Calculated properties

ScZrAu₂Zn₂ [P3̄m1, No. 164]
functional: DFT-r2SCAN
unscreened plasma energy of the conduction electrons: 4.78 eV
unscreened plasma energy (minimum over polarisation directions): 4.26 eV
energy of the lowest-lying plasmon: 12.74 eV
Q_LSP (−ε′/ε″) at 633 nm: 0.07
solar energy absorption of an opaque layer: 41 %
T_lum (film thickness 10 nm): 27 %

ordered BaPd₂Sn₁.₅Ge₀.₅ [P4̄m2, No. 115]
functional: DFT-r2SCAN
unscreened plasma energy of the conduction electrons: 4.33 eV
unscreened plasma energy (minimum over polarisation directions): 2.72 eV
energy of the lowest-lying plasmon: 11.43 eV
Q_LSP (−ε′/ε″) at 633 nm: 0.92
solar energy absorption of an opaque layer: 35 %
T_lum (film thickness 10 nm): 46 %

Ca₃HfZr₂As₆ [C2/m, No. 12]
functional: DFT-r2SCAN
unscreened plasma energy of the conduction electrons: 2.10 eV
unscreened plasma energy (minimum over polarisation directions): 1.80 eV
energy of the lowest-lying plasmon: 16.67 eV
solar energy absorption of an opaque layer: 58 %
T_lum (film thickness 10 nm): 44 %
energy width ΔE of the hyperbolic window: 0.00 eV

SrMgPd [Pnma, No. 62]
functional: DFT-r2SCAN
unscreened plasma energy of the conduction electrons: 3.98 eV
unscreened plasma energy (minimum over polarisation directions): 3.53 eV
energy of the lowest-lying plasmon: 6.98 eV
Q_LSP (−ε′/ε″) at 633 nm: 0.73
solar energy absorption of an opaque layer: 35 %
T_lum (film thickness 10 nm): 38 %

YPd₈Au₂ [C2/m, No. 12]
functional: DFT-r2SCAN
unscreened plasma energy of the conduction electrons: 3.83 eV
unscreened plasma energy (minimum over polarisation directions): 3.41 eV
Q_LSP (−ε′/ε″) at 633 nm: 0.28
solar energy absorption of an opaque layer: 37 %
T_lum (film thickness 10 nm): 22 %
energy width ΔE of the hyperbolic window: 0.00 eV

Ta₂AuAl [Pmmm, No. 47]
functional: DFT-r2SCAN
unscreened plasma energy of the conduction electrons: 4.27 eV
unscreened plasma energy (minimum over polarisation directions): 3.09 eV
energy of the lowest-lying plasmon: 16.29 eV
Q_LSP (−ε′/ε″) at 633 nm: 0.01
solar energy absorption of an opaque layer: 42 %
T_lum (film thickness 10 nm): 24 %

ScZr₂Rh [Immm, No. 71]
functional: DFT-r2SCAN
unscreened plasma energy of the conduction electrons: 4.19 eV
unscreened plasma energy (minimum over polarisation directions): 3.36 eV
energy of the lowest-lying plasmon: 9.79 eV
Q_LSP (−ε′/ε″) at 633 nm: 0.14
solar energy absorption of an opaque layer: 40 %
T_lum (film thickness 10 nm): 21 %

GaTi₄N₂S [P6̄m2, No. 187]
functional: DFT-r2SCAN
unscreened plasma energy of the conduction electrons: 3.78 eV
unscreened plasma energy (minimum over polarisation directions): 2.48 eV
energy of the lowest-lying plasmon: 16.42 eV
Q_LSP (−ε′/ε″) at 633 nm: 0.02
solar energy absorption of an opaque layer: 43 %
T_lum (film thickness 10 nm): 24 %

CePd₂Ga₃ [P6/mmm, No. 191]
functional: DFT-r2SCAN
unscreened plasma energy of the conduction electrons: 4.33 eV
energy of the lowest-lying plasmon: 13.93 eV
Q_LSP (−ε′/ε″) at 633 nm: 0.39
solar energy absorption of an opaque layer: 39 %
T_lum (film thickness 10 nm): 32 %
average interband dielectric loss factor ε″ over the 800–2500 nm band: 29

NiPd₅Al₆ [Immm, No. 71]
functional: DFT-r2SCAN
unscreened plasma energy of the conduction electrons: 7.14 eV
unscreened plasma energy (minimum over polarisation directions): 6.74 eV
energy of the lowest-lying plasmon: 18.08 eV
Q_LSP (−ε′/ε″) at 633 nm: 1.7
solar energy absorption of an opaque layer: 29 %
T_lum (film thickness 10 nm): 65 %

Mg₂RhGa₆ [P3̄m1, No. 164]
functional: DFT-r2SCAN
unscreened plasma energy of the conduction electrons: 5.31 eV
unscreened plasma energy (minimum over polarisation directions): 4.87 eV
energy of the lowest-lying plasmon: 14.62 eV
Q_LSP (−ε′/ε″) at 633 nm: 0.29
solar energy absorption of an opaque layer: 32 %
T_lum (film thickness 10 nm): 16 %

Ba₂InSi [Amm2, No. 38]
functional: DFT-r2SCAN
unscreened plasma energy of the conduction electrons: 1.79 eV
unscreened plasma energy (minimum over polarisation directions): 1.03 eV
energy of the lowest-lying plasmon: 10.00 eV
solar energy absorption of an opaque layer: 58 %
T_lum (film thickness 10 nm): 31 %
energy width ΔE of the hyperbolic window: 0.05 eV

Sc₄Pt₅Cu [P4/mmm, No. 123]
functional: DFT-r2SCAN
unscreened plasma energy of the conduction electrons: 5.55 eV
unscreened plasma energy (minimum over polarisation directions): 3.19 eV
energy of the lowest-lying plasmon: 11.78 eV
Q_LSP (−ε′/ε″) at 633 nm: 0.20
solar energy absorption of an opaque layer: 41 %
T_lum (film thickness 10 nm): 37 %

Y2Ga2Ge [C2/m]
functional: DFT-r2SCAN
unscreened plasma energy of the conduction electrons: 3.01 eV
unscreened plasma energy (minimum over polarisation directions): 2.66 eV
energy of the lowest-lying plasmon: 14.41 eV
solar energy absorption of an opaque layer: 48 %
T_lum (film thickness 10 nm): 26 %
energy width ΔE of the hyperbolic window: 0.00 eV

NiIr₃ [I4/mmm, No. 139]
functional: DFT-r2SCAN
unscreened plasma energy of the conduction electrons: 5.64 eV
unscreened plasma energy (minimum over polarisation directions): 4.46 eV
Q_LSP (−ε′/ε″) at 633 nm: 0.59
solar energy absorption of an opaque layer: 23 %
T_lum (film thickness 10 nm): 10 %
energy width ΔE of the hyperbolic window: 0.00 eV

Ti₅Ru₄Ir [P4/mmm, No. 123]
functional: DFT-r2SCAN
unscreened plasma energy of the conduction electrons: 3.92 eV
unscreened plasma energy (minimum over polarisation directions): 3.53 eV
energy of the lowest-lying plasmon: 10.97 eV
solar energy absorption of an opaque layer: 44 %
T_lum (film thickness 10 nm): 12 %
energy width ΔE of the hyperbolic window: 0.00 eV

Zr₂BiP [P6₃/mmc, No. 194]
functional: DFT-r2SCAN
unscreened plasma energy of the conduction electrons: 2.43 eV
unscreened plasma energy (minimum over polarisation directions): 2.32 eV
energy of the lowest-lying plasmon: 17.86 eV
solar energy absorption of an opaque layer: 48 %
T_lum (film thickness 10 nm): 26 %
energy width ΔE of the hyperbolic window: 0.00 eV

Sm₃Rh₂ [R3̄, No. 148]
functional: DFT-r2SCAN
unscreened plasma energy of the conduction electrons: 1.96 eV
energy of the lowest-lying plasmon: 10.89 eV
solar energy absorption of an opaque layer: 42 %
T_lum (film thickness 10 nm): 18 %
energy width ΔE of the hyperbolic window: 0.00 eV
average interband dielectric loss factor ε″ over the 800–2500 nm band: 39

HfTi₂PdN [P4/mmm, No. 123]
functional: DFT-r2SCAN
unscreened plasma energy of the conduction electrons: 3.28 eV
unscreened plasma energy (minimum over polarisation directions): 3.17 eV
energy of the lowest-lying plasmon: 10.86 eV
solar energy absorption of an opaque layer: 47 %
T_lum (film thickness 10 nm): 25 %
energy width ΔE of the hyperbolic window: 0.00 eV

W₅RhIr₆ [Immm, No. 71]
functional: DFT-r2SCAN
unscreened plasma energy of the conduction electrons: 4.27 eV
unscreened plasma energy (minimum over polarisation directions): 3.69 eV
solar energy absorption of an opaque layer: 34 %
T_lum (film thickness 10 nm): 12 %
energy width ΔE of the hyperbolic window: 0.00 eV
average interband dielectric loss factor ε″ over the 800–2500 nm band: 69

Sr2MgAu3Sn4 [P-4m2]
functional: DFT-r2SCAN
unscreened plasma energy of the conduction electrons: 4.37 eV
unscreened plasma energy (minimum over polarisation directions): 3.55 eV
energy of the lowest-lying plasmon: 12.11 eV
solar energy absorption of an opaque layer: 43 %
T_lum (film thickness 10 nm): 29 %
energy width ΔE of the hyperbolic window: 0.00 eV

Ti₂NbC [R3̄m, No. 166]
functional: DFT-r2SCAN
unscreened plasma energy of the conduction electrons: 4.30 eV
unscreened plasma energy (minimum over polarisation directions): 4.09 eV
energy of the lowest-lying plasmon: 9.79 eV
solar energy absorption of an opaque layer: 44 %
T_lum (film thickness 10 nm): 27 %
energy width ΔE of the hyperbolic window: 0.00 eV

Zr₆PtBi₂ [P6̄2m, No. 189]
functional: DFT-r2SCAN
unscreened plasma energy of the conduction electrons: 3.17 eV
unscreened plasma energy (minimum over polarisation directions): 1.76 eV
energy of the lowest-lying plasmon: 16.63 eV
solar energy absorption of an opaque layer: 44 %
T_lum (film thickness 10 nm): 24 %
energy width ΔE of the hyperbolic window: 0.00 eV

TiRh₄Zn₂In [P4/mmm, No. 123]
functional: DFT-r2SCAN
unscreened plasma energy of the conduction electrons: 3.65 eV
unscreened plasma energy (minimum over polarisation directions): 3.56 eV
energy of the lowest-lying plasmon: 13.53 eV
solar energy absorption of an opaque layer: 45 %
T_lum (film thickness 10 nm): 17 %
energy width ΔE of the hyperbolic window: 0.00 eV